1. tetragonal SnO2(101) on top of orthorhombic BeSiN2(100): r2SCAN+rVV10 work of separation W_sep 3.31 J/m2, smallest cross-interface atomic separation 1.60 Å, interface dipole potential 0.55 eV
2. orthorhombic Cr3C2(001) on top of ilmenite-type CaSnO3(10-14): r2SCAN+rVV10 (remark: this method failed a lab check: work of separation) work of separation W_sep 2.77 J/m2
3. rock-salt MgO(100) on top of tetragonal PrSF(001): r2SCAN+rVV10 work of separation W_sep 0.36 J/m2, smallest cross-interface atomic separation 3.06 Å, interface dipole potential -0.25 eV
4. cubic CsPbBr3(100) on top of hexagonal InN(11-20): r2SCAN+rVV10 work of separation W_sep 1.00 J/m2, smallest cross-interface atomic separation 2.33 Å, interface dipole potential -0.15 eV
5. α-MoB(001) on top of monoclinic TaSb2(001): r2SCAN+rVV10 work of separation W_sep 3.34 J/m2, smallest cross-interface atomic separation 2.21 Å, work function difference (film minus the substrate) 0.96 eV
6. I4/mmm Bi2O2Te(101) on R3m InSe(0001): r2SCAN+rVV10 work of separation W_sep 0.28 J/m2, smallest cross-interface atomic separation 3.39 Å
7. tetragonal Hf3Ge(100) on top of C15 HfMo2(100): r2SCAN+rVV10 work of separation W_sep 4.63 J/m2, smallest cross-interface atomic separation 2.56 Å, work function difference (film minus the substrate) 0.33 eV
8. Pnnm Bi2O2S(110) on I4/mmm Ba2PbO4(112): r2SCAN+rVV10 work of separation W_sep 0.80 J/m2, smallest cross-interface atomic separation 2.30 Å, interface dipole potential 0.35 eV
9. cubic CoSi2(111) on top of trigonal Mg4Ta2O9(0001): r2SCAN+rVV10 (remark: this method failed a lab check: work of separation) work of separation W_sep 0.58 J/m2
10. Pm-3m TiRu(100) on Pca21 HfO2(100): r2SCAN+rVV10 (remark: this method failed a lab check: work of separation) work of separation W_sep 2.41 J/m2
11. Pnma BaSi2O5(100) on Pnma GaO2H(100): r2SCAN+rVV10 work of separation W_sep 0.36 J/m2, smallest cross-interface atomic separation 2.49 Å, interface dipole potential -1.15 eV
12. tetragonal HgI2(001) on top of fluorite-type RaF2(110): r2SCAN+rVV10 work of separation W_sep 0.11 J/m2, smallest cross-interface atomic separation 2.35 Å, interface dipole potential 1.58 eV